Simulation summary

CrB-type TaB was studied in hybrid DFT (HSE06), where its density of states within about 0.4 eV of the Fermi level equals 0.178 states/eV per atom. Within SG4, a substitutional Sc impurity at the Ti site (site 4 of 5) in Ti5Nb3C8 (space group R3m) (6.67% Sc) is found to have a density of states within about 0.4 eV of the Fermi level of 0.271 states/eV per atom. A neutral missing Fe atom (site 3 of 4) in GaFe8Hf3 (space group Cm) (36-atom cell) was studied in DFT (r2SCAN), where its density of states within about 0.4 eV of the Fermi level equals 0.630 states/eV per atom, its spin polarisation near the Fermi level equals -24.28 %, its net spin moment of the cell equals 44.66 μB and its largest spin moment on one atom equals 2.559 μB. Within MN15-L, SnCdS2 (space group P4/mmm) is found to have a density of states within about 0.4 eV of the Fermi level of 0.135 states/eV per atom. Neutral O in an interstitial position in CuFr2F6 (space group Fm-3m) (36-atom cell) was studied in MS0 (remark: doubtful: the cells may differ in a second way, such as a distortion that only some of them made, so their differences needn't come from the stated change), where its density of states within about 0.4 eV of the Fermi level equals 0.274 states/eV per atom. NiPt2Pd3Ge3 (space group Pm) was studied in hybrid DFT (HSE06), where its density of states within about 0.4 eV of the Fermi level equals 0.189 states/eV per atom. A neutral Rh vacancy (next to 4 Ni and 8 Rh) in Rh4Ni (space group I4/mmm) (25-atom cell) was studied in DFT-PBEsol, where its density of states within about 0.4 eV of the Fermi level equals 1.539 states/eV per atom. Within HISS, a substitutional Ag impurity at the Zn site (site 3 of 3) in AlZn4Ca2Ge3 (space group P-4m2) (1 in 16) is found to have a density of states within about 0.4 eV of the Fermi level of 0.145 states/eV per atom. Within hybrid DFT (HSE06), a neutral Au-on-Ir antisite in In4AuIrSr2 (space group Amm2) (32-atom cell) is found to have a density of states within about 0.4 eV of the Fermi level of 0.379 states/eV per atom. Within DFT-PBEsol, Al2Zn2FeMn3 (space group Fmmm) is found to have a density of states within about 0.4 eV of the Fermi level of 0.612 states/eV per atom, a spin polarisation near the Fermi level of -34.65 %, a shear modulus (Hill average) of 78.52 GPa, a Young's modulus (Hill average) of 198.8 GPa, a highest zone-centre vibration of the computed cell of 346.4 cm⁻¹ and a largest spin moment on one atom of 2.579 μB. A substitutional S impurity at the P site in PdBaP (space group P213) (1 in 16) was studied in OFR2, where its density of states within about 0.4 eV of the Fermi level equals 0.434 states/eV per atom. SnCuPdNi (space group F-43m) was studied in SCAN, where its density of states within about 0.4 eV of the Fermi level equals 0.496 states/eV per atom. Within hybrid DFT (HSE06), a neutral Cu-on-Pt antisite (site 2 of 3) in Pt5Cu6Zn (space group Immm) (36-atom cell) is found to have a density of states within about 0.4 eV of the Fermi level of 0.305 states/eV per atom. Within r²SCAN+SOC, a neutral Ir-on-Ru antisite in Mo5RuIrAl (space group Pmm2) (32-atom cell) is found to have a density of states within about 0.4 eV of the Fermi level of 0.588 states/eV per atom. Within MN15-L, a substitutional Rh impurity at the Co site in CoZr4P (space group P4/mcc) (1 in 4) is found to have a density of states within about 0.4 eV of the Fermi level of 0.940 states/eV per atom. Within r²SCAN+SOC, Pt2ZrHfLa2 (space group C2/c) is found to have a density of states within about 0.4 eV of the Fermi level of 0.815 states/eV per atom. A neutral Si-on-Mo antisite in MoSi2C3 (space group P63mc) (48-atom cell) was studied in DFT (r2SCAN), where its density of states within about 0.4 eV of the Fermi level equals 0.288 states/eV per atom. Ge3Si5C6 (space group Cm) was studied in DFT (r2SCAN), where its density of states within about 0.4 eV of the Fermi level equals 0.109 states/eV per atom. Within DFT (r2SCAN), a neutral missing Ge atom (site 8 of 10) in Ge10SiC (space group Cm) (36-atom cell) is found to have a density of states within about 0.4 eV of the Fermi level of 0.161 states/eV per atom. A substitutional Na impurity at the Ca site in Ga4InZn3Ca2 (space group C222) (1 in 6) was studied in hybrid DFT (HSE06), where its density of states within about 0.4 eV of the Fermi level equals 0.271 states/eV per atom. Pt4Ag (space group C2/m) was studied in HISS, where its density of states within about 0.4 eV of the Fermi level equals 0.746 states/eV per atom. Pd5Te (space group Cmmm) was studied in DFT-PBEsol, where its density of states within about 0.4 eV of the Fermi level equals 0.823 states/eV per atom. Within r²SCAN+rVV10, Heusler SnPd2Hf is found to have a density of states within about 0.4 eV of the Fermi level of 0.371 states/eV per atom. Within hybrid DFT (HSE06), O substituting for N in Ti3CAsN (space group P-3m1) (1 in 8) is found to have a density of states within about 0.4 eV of the Fermi level of 0.306 states/eV per atom.